optB88-vdW//rev-vdW-DF2 gives Al(C2H5)Cl2 adsorbed on Al/Rh-terminated RhAl(110) (remark: the same calculation in rev-vdW-DF2 missed its lab check) an E_ads (negative if bound) of -1.93 eV and a reaction energy to form it from solid aluminum and gaseous CH4, HCl and H2 of -2.94 eV.
transition-state theory on r2SCAN+rVV10 gives the reaction [C4H9S]* + Mo(cht)(CO)3 → [C4H9S]Mo(cht)(CO)2* + CO (Mo(cht)(CO)3 = tricarbonyl(cycloheptatriene)molybdenum) at a full inhibitor layer of butanethiol (bound by BuSH → C4H9S* + ½ H2; 5.6 per nm²) on TiN (100), bare (cell footprint 1.78 nm², gas pressure set to 10 Pa) (remark: not checked against measurements; from a constrained structure, not a true saddle; its electronic state is in doubt; the reference layer relaxed to a lower form; with estimated vibrations) a k_B T² d ln k/dT for the reaction from the adsorbed state at 250 °C of 5.13 eV, a log10(A / s⁻¹) for the reaction from the adsorbed state at 250 °C of 10.8 and a log10 of the first-order rate constant for reaction of the adsorbed species, in s⁻¹, at 250 °C of -38.6.
(RPA+rSE)@PBEsol//r2SCAN+rVV10 predicts that the reaction O(surface) + H2S(g) → S(surface) + H2O(g) on pristine m-HfO2(-111) after substitution of S for 3.1 O/nm² (1.31 nm² slab cell) (remark: not checked against measurements; rSE may overbind here) has a mean ΔE_rxn from zero up to this coverage of 0.09 eV.
PBEsol on HSE06 geometries predicts that Zn on Si's site next to interstitial H in diamond cubic Si [Fd-3m] (charge 0, spin 1/2, about C1 symmetry) (remark: probably depends on the cell's size) has a total spin population on the H atoms of 0.01 electrons, a total spin population on the Si atoms of 0.92 electrons and a total spin population on the Zn atoms of 0.07 electrons.
GGA-PBEsol predicts that randomly distributed O interstitials in NiSi2 [No. 225] (12.1 defects per 100 lattice sites) (remark: many defects may have changed form on relaxing; not fully relaxed) has a typical O–O nearest-neighbor distance of 2.82 Å, a typical d_NN(O→Ni) of 1.94 Å, a typical d_NN(O→Si) of 1.70 Å, a typical Ni–Ni nearest-neighbor distance of 3.62 Å, a typical d_NN(Ni→Si) of 2.25 Å and a typical Si–Si nearest-neighbor distance of 2.53 Å.
r²SCAN gives a Ga atom (bonded to 4 O; 3.82 Å from the defect) at an O vacancy holding one H (charge -1; as H on metal; the missing O was bonded to 1 In, 1 Ga and 1 Zn; nearest metals In at 1.7 Å, Ga at 1.8 Å, Zn at 2.1 Å, Zn at 2.8 Å and Ga at 3.1 Å) in amorphous InGaZnO4 (cooled at 3 K/ps) (remark: such values missed their lab check; a learned potential made the glass; metals trap two of the electrons, and in HSE06 such forms are almost never as stable as charge +1) a gallium-71 quadrupolar coupling C_Q of -17.3 MHz and an asymmetry parameter η of the electric field gradient tensor of 0.48.
ωB97M-V//ωB97X-D3(BJ) predicts that gaseous ZrCl2(OEt) (name: dichloro(ethoxo)zirconium) has a Zr 4d contribution to the orbital occupied by the extra electron at the optimized anion geometry of 59 %, a Zr 5s contribution to the orbital occupied by the extra electron at the optimized anion geometry of 38 % and a r_rms (added-electron orbital, anion at its optimized geometry) of 2.0 Å.
rev-vdW-DF2 gives SiH3SiH(ads) on TaSi2(10-12) with Si termination a q_Bader(ads) of -0.68 e, a ΔΦ upon adsorption (1 adsorbate per 1.53 nm²) of -0.25 eV and a highest unscaled harmonic adsorbate frequency ω_max of 2133 cm^-1.
r2SCAN + transition-state theory with a kT/h prefactor gives an As dangling bond (backed by one As, one Ga and one In) near the interface of Al2O3 on As-terminated In0.5Ga0.5As(001) (1.3 Å into the In0.5Ga0.5As from interface 1, the upper As-terminated (001) face of In0.5Ga0.5As against Al2O3, total charge +1, reaction: As-H + H in a bond of the channel → bare As + H2) (remark: one path at one site in one model; the bonds that change differ from those named; a lower spin state wasn't relaxed; not checked against measurements) a log10(k_reverse [s⁻¹]) at 125 °C, incl. ZPE of 4.4 and a log10(k_reverse [s⁻¹]) at 400 °C, incl. ZPE of 8.1.
binary-encounter-Bethe (BEB) theory on Hartree-Fock orbitals with an ωB97M-V threshold predicts that gaseous ZrCl2Br2 (name: dibromodichlorozirconium) (remark: not checked against measurements; Hartree-Fock's electronic state may differ from DFT's) has a k_iz (Maxwellian, T_e = 2 eV) of 2.7e-16 m³/s, a k_iz (Maxwellian, T_e = 3 eV) of 2.8e-15 m³/s, a k_iz (Maxwellian, T_e = 5 eV) of 2.2e-14 m³/s and a k_iz (Maxwellian, T_e = 10 eV) of 1.2e-13 m³/s.
r²SCAN gives an O atom (bonded to 2 Ga and 1 Zn; to 1 In, 2 Ga and 1 Zn without the defect; 3.90 Å from the defect) at interstitial H (charge -1; as a hydroxyl; nearest metals Ga at 2.3 Å, In at 2.5 Å, Ga at 2.6 Å, In at 2.8 Å and Ga at 2.9 Å) in amorphous In-Ga-Zn-O (In:Ga:Zn = 1:2:1) (remark: not checked against measurements; a learned potential made the glass; it may ionize in a larger cell; metals trap two of the electrons, and in HSE06 such forms are almost never as stable as charge +1; includes a lasting rearrangement of the glass; without the cell's charged background, about 0.2 eV higher per unit of positive charge; with the core hole its sign may differ) an initial-state chemical shift of the O 1s binding energy from its mean in the defect-free film of 0.09 eV and an initial-state ΔBE(O 1s) vs. the same atom without the defect of 0.09 eV.
r2SCAN with semicore states predicts that an O atom (bonded to 1 In and 2 Ga at 1.80 to 2.14 Å) in amorphous In-Ga-Zn-O (In:Ga:Zn = 2:2:1) (quenched, defect-free, sample ID 6) (remark: such values missed their lab check; a learned potential made the glass) has an electric quadrupole coupling constant C_Q of the O-17 nucleus of 5.23 MHz.
DLPNO-CCSD(T)/CBS//B3LYP-D4 plus ωB97M-V/SMD solvation predicts that the aqueous cleavage of the Si-O bond of SiH(SiH3)2-OH (a cluster model of silicon) by HF with H3O⁺ (3 further explicit waters, etchant at 1 mol/L, its parts already together, associative path) (remark: this method missed its lab check) has a ΔG of the reactant complex vs. separated reactants (25 °C) of 28.1 kJ/mol, a free energy of TS1 with respect to the isolated reactants at 25 °C (Si–F formation with 3 H transfers) of 53.6 kJ/mol, a Gibbs free energy of the intermediate (adduct) relative to the separated reactants at 25 °C of 21.3 kJ/mol and a ΔG_PC relative to isolated reactants (T = 25 °C) of 1.8 kJ/mol.
harmonic transition-state theory on RPBE//rev-vdW-DF2 gives the ε-TaN(10-11) surface reaction TaNF4(ad) + H(ad) → TaNF3(ad) + HF(ad) (N termination) (remark: a lower path, on which other bonds change too, may exist; a much lower path may exist; a reactant or product has no intact minimum) a base-10 logarithm of the per-site forward rate constant in s⁻¹ at 200 °C and unit coverages of -12.2, a base-10 logarithm of the per-site forward rate constant in s⁻¹ at 300 °C and unit coverages of -7.7 and a base-10 logarithm of the per-site forward rate constant in s⁻¹ at 400 °C and unit coverages of -4.6.
r²SCAN predicts that a Zn atom (bonded to 4 O; 2.94 Å from the defect) at an O vacancy holding one H (charge -1; as H on metal; the missing O was bonded to 4 Zn; nearest metals Zn at 1.6 Å, Zn at 1.8 Å, Zn at 1.9 Å, Zn at 2.1 Å and Zn at 2.9 Å) in amorphous Ga-Zn oxide (Ga:Zn = 1:2) (remark: such values missed their lab check; a learned potential made the glass; it may ionize in a larger cell; metals trap two of the electrons, and in HSE06 such forms are almost never as stable as charge +1) has a nuclear quadrupole coupling constant C_Q of ⁶⁷Zn of 18.8 MHz and an asymmetry parameter η of the electric field gradient tensor of 0.64.
DD-PBE0 on HSE06 geometries gives interstitial C in wurtzite AlN [P63mc] (charge +1, spin 1/2, about Cs symmetry) a total spin population on the Al atoms of 0.16 electrons, a total spin population on the C atoms of 0.27 electrons and a total spin population on the N atoms of 0.57 electrons.